Q: What does PBEsol give for Mg at the Σ7 (321)[-111] symmetric tilt grain boundary in bcc Mo (one solute atom per 0.93 nm²) (remark: only its sign in r2SCAN was checked against measurements)?
A: The solute-induced change in the work of separation per solute atom in the Rice-Wang model, solute staying where cleavage leaves it (negative = embrittling) is -0.72 eV.

Q: What does PBEsol give for B at the Σ9 (221)[1-10] symmetric tilt grain boundary in fcc Cu (one solute atom per 0.77 nm²) (remark: only its sign in r2SCAN was checked against measurements)?
A: The Rice-Wang ΔW_sep per solute, most favorable free-surface site on either side of the fracture (< 0 embrittling) is 0.76 eV.